Computed values

h-HfRuP, -2% (11-20) biaxial strain by DFT (PBEsol) (remark: doubtful) → strain energy 15.24 meV atom⁻¹
monoclinic Cd2Zn4S3Te3 (#8) by r2SCAN+D3(BJ)-ATM → conduction-band effective mass 0.14 m_e
In2SeS, sheet by DFT (PBE) → calculated lowest direct band-gap energy E_dir 1.903 eV
WNb2C3 (P-3m1), at 7.5 GPa by CHGNet 0.3.0 (machine-learned potential) → atomic volume 10.8 Å^3/atom
trigonal Ti2VCN2 (#164), uniaxial strain ∥ [0001]: +1.6% by optB88-vdW (remark: doubtful) → calculated electronic band gap 0.00 eV
Cd2SSe (Cm) by DFT (PBE) → ΔE relative to the Cm ordered structure (44% unlike pairs) 1.217 meV atom⁻¹
hexagonal ZrReSi (#189) by TPSS → DOS near EF (about ±0.2 eV) 0.265 states/eV per atom
monoclinic W2Mo2SeTe7 (#6) by r2SCAN+rVV10 → shortest bond length from Se to its first coordination sphere 2.634 Å, longest Se–neighbour distance in the first coordination sphere 2.721 Å
filled skutterudite LaOs4P12 (#204) by DFT (PBE) (remark: doubtful) → DOS near EF (about ±0.4 eV) 0.233 states/eV per atom
trigonal SiGe (#156), pressurized to 1 GPa by GW (G₀W₀@PBE) → calculated electronic band gap 0.85 eV; vs measured: Si0.5Ge0.5 (alloy, amorphous): optical gap 1.43 eV (film, hydrogenated a-Si,Ge:H, about 50 at.% Ge, magnetron sputtered, Tauc plot)
hexagonal VSn2 (#181), uniaxial strain ∥ [0001]: +2.4% by PW91 → magnetization M 0.21 μB/atom
cubic TiNbRu2 (#225) by MACE-MPA-0 (machine-learned potential) (remark: without LO-TO splitting) → highest phonon wavenumber at q = 0 (without LO–TO splitting) 224 cm-1